Simulation summary

pre-reaction adduct for gas-phase formation of SiF(OCH3)2(CH2CH2CH3) and Si(OCH3)(OSiH3)3 from Si(OCH3)3(CH2CH2CH3) and SiF(OSiH3)3, singlet; second reactant: a molecular model of a fluoride; surface modeled: silica; ωB97M-V//ωB97X-D3(BJ) (remark: not checked against measurements); ΔH(298 K) relative to separated reactants: -37.5 kJ mol⁻¹
pre-reaction complex of the gas-phase reaction Si(OCH3)3(CH2CH2CH3) + Si(OH)(OSiH3)3 → Si(OCH3)2(CH2CH2CH3)(OSi(OSiH3)3) + CH3OH, singlet; second reactant: a molecular model of a lone silanol; surface modeled: silica; PW6B95-D3(BJ)//ωB97X-D3(BJ) (remark: not checked against measurements); ΔH(298 K) relative to separated reactants: -55.5 kJ mol⁻¹
the reactant complex of the gas-phase reaction Si(CH3)2(N(CH3)2)2 + Si(O)(OSiH3)2 → Si(CH3)2(N(CH3)2)(OSi(OSiH3)2(N(CH3)2)), singlet; second reactant: a molecular model of a silanone, which is an Si=O; surface modeled: silica; PBE0-D3(BJ)//ωB97X-D3(BJ) (remark: not checked against measurements); ΔH(298 K) relative to separated reactants: -179.2 kJ mol⁻¹
intermediate of the gas-phase silylation Ir(acac)(cod) + SiH4 → Ir(SiH3)(cod) + Hacac, singlet, whose only reacting bonds are the old Ir-O and the new Ir-Si; Hacac: acetylacetone (enol), acac: acetylacetonate, cod: 1,5-cyclooctadiene; PBE0-D3(BJ)//ωB97X-D3(BJ) (remark: not checked against measurements); ΔH(298 K) relative to separated reactants: -31.9 kJ mol⁻¹
association complex formed by MoO2Br2 and AlCl3 in the gas phase before they exchange ligands to yield MoO2BrCl and AlBrCl2, singlet; ωB97M-V//ωB97X-D3(BJ) (remark: not checked against measurements); ΔH(298 K) relative to separated reactants: -88.3 kJ mol⁻¹
gas-phase association complex of MoCl5 and SiF(OH)(OSiH3)2 preceding formation of Mo(OSiF(OSiH3)2)Cl4 with loss of HCl, doublet; second reactant: a molecular model of a silanol beside a fluoride; surface modeled: silica; ωB97M-V//ωB97X-D3(BJ) (remark: not checked against measurements); ΔH(298 K) relative to separated reactants: -65.6 kJ mol⁻¹
intermediate of the gas-phase ligand exchange Ru(Me-amd)2(CO)2 + Al(CH3)3 → Ru(Me-amd)(CH3)(CO)2 + Al(Me-amd)(CH3)2, singlet, with both the old and the new bonds; Me-amd: N,N'-dimethylacetamidinate; PBE0-D3(BJ)//ωB97X-D3(BJ) (remark: not checked against measurements); ΔH(298 K) relative to separated reactants: -81.7 kJ mol⁻¹
reactant complex for gas-phase oxidative addition of HCl to IrCl(CO)2 to give IrHCl2(CO)2, singlet; PBE0-D3(BJ)//ωB97X-D3(BJ) (remark: not checked against measurements); ΔH(298 K) relative to separated reactants: -71.7 kJ mol⁻¹
reactant complex of the gas-phase ligand exchange NiCp2 + AlCl3 → NiCpCl + AlCpCl2, triplet; PBE0-D3(BJ)//ωB97X-D3(BJ) (remark: not checked against measurements); ΔH(298 K) relative to separated reactants: -40.7 kJ mol⁻¹
exit-channel complex of the gas-phase NbF5 + SiHCl3 → Nb(SiCl3)F4 + HF silylation, singlet; r2SCAN-D4//ωB97X-D3(BJ) (remark: not checked against measurements); ΔH(298 K) relative to separated reactants: 124.7 kJ mol⁻¹
pre-reaction complex for the gas-phase reaction MoOF4 + Si(OCH3)(OSiH3)3 → MoO(OSi(OSiH3)3)F3 + CH3F, singlet; second reactant: a molecular model of a methoxy group; surface modeled: silica; PW6B95-D3(BJ)//ωB97X-D3(BJ) (remark: not checked against measurements); ΔH(298 K) relative to separated reactants: -79.3 kJ mol⁻¹
the reactant complex of the gas-phase reaction HfCl4 + Si(OCH3)(OSiH3)3 → Hf(OSi(OSiH3)3)Cl3 + CH3Cl, singlet; second reactant: a molecular model of a methoxy group; surface modeled: silica; r2SCAN-D4//ωB97X-D3(BJ) (remark: not checked against measurements); ΔH(298 K) relative to separated reactants: -82.9 kJ mol⁻¹
an intermediate of the gas-phase insertion MoOCl3 + SiCl2 → MoO(SiCl3)Cl2, doublet, with both the old and the new bonds; PW6B95-D3(BJ)//ωB97X-D3(BJ) (remark: not checked against measurements); ΔH(298 K) relative to separated reactants: -128.5 kJ mol⁻¹
product complex for the gas-phase protonolysis reaction InF3 + HCl → InClF2 + HF, singlet; PBE0-D3(BJ)//ωB97X-D3(BJ) (remark: not checked against measurements); ΔH(298 K) relative to separated reactants: -120.4 kJ mol⁻¹
product complex of the gas-phase reaction Si(CH3)3(NHSi(CH3)3) + Si(OH)3(Si(OH)3) → Si(CH3)3(Si(OH)3) + Si(CH3)3(NHSi(OH)3), singlet; second reactant: a molecular model of an oxygen vacancy, which is an Si-Si bond; surface modeled: silica; PW6B95-D3(BJ)//ωB97X-D3(BJ) (remark: not checked against measurements); ΔH(298 K) relative to separated reactants: -69.5 kJ mol⁻¹
reactant complex for gas-phase oxidative addition of HCl to RhCl(PF3) to give RhHCl2(PF3), triplet; PBE0-D3(BJ)//ωB97X-D3(BJ) (remark: not checked against measurements); ΔH(298 K) relative to separated reactants: -44.6 kJ mol⁻¹
ligand-exchange intermediate for RuF5(g) + AlCl3(g) → RuClF4(g) + AlCl2F(g), quartet, with both the old and the new bonds, off the path; PW6B95-D3(BJ)//ωB97X-D3(BJ) (remark: not checked against measurements; spin-contaminated); ΔH(298 K) relative to separated reactants: -198.8 kJ mol⁻¹
post-reactive complex for HfF4 + AlH3 → HfHF3 + AlH2F (ligand exchange, gas phase), singlet; ωB97M-V//ωB97X-D3(BJ) (remark: not checked against measurements); ΔH(298 K) relative to separated reactants: -121.0 kJ mol⁻¹
post-reactive complex for TiBr4 + Zn(C2H5)2 → Ti(C2H5)Br3 + Zn(C2H5)Br (ligand exchange, gas phase), singlet; r2SCAN-D4//ωB97X-D3(BJ) (remark: not checked against measurements); ΔH(298 K) relative to separated reactants: -56.7 kJ mol⁻¹
exit-channel complex of the gas-phase MoO2F2 + SiH2Cl2 → MoO2(SiHCl2)F + HF silylation, singlet; r2SCAN-D4//ωB97X-D3(BJ) (remark: not checked against measurements); ΔH(298 K) relative to separated reactants: 91.3 kJ mol⁻¹
In(CH3)3···Cl pre-reaction complex for gas-phase abstraction leading to In(CH2)(CH3)2 + HCl, doublet; ωB97M-V//ωB97X-D3(BJ) (remark: not checked against measurements); ΔH(298 K) relative to separated reactants: -179.0 kJ mol⁻¹
reactant complex of the gas-phase ligand exchange Ni(tmeda)Cl2 + Si2H6 → NiH(tmeda)Cl + SiH3SiH2Cl, triplet; tmeda: tetramethylethylenediamine; PBE0-D3(BJ)//ωB97X-D3(BJ) (ωB97X-V for some structures) (remark: not checked against measurements); ΔH(298 K) relative to separated reactants: -22.2 kJ mol⁻¹
reactant-side complex (gas-phase addition, VOCl3 + NH3 → V(NH2)(OH)Cl3), singlet; PBE0-D3(BJ)//ωB97X-D3(BJ) (remark: not checked against measurements); ΔH(298 K) relative to separated reactants: -58.6 kJ mol⁻¹
HfI4···cyclo[OSiH2OSiH2OSiH2] reactant complex leading to Hf(OSiH2OSiH2OSiH2I)I3 in the gas phase, singlet; second reactant: a molecular model of a siloxane ring of three Si; surface modeled: silica; PBE0-D3(BJ)//ωB97X-D3(BJ) (remark: not checked against measurements); ΔH(298 K) relative to separated reactants: -33.4 kJ mol⁻¹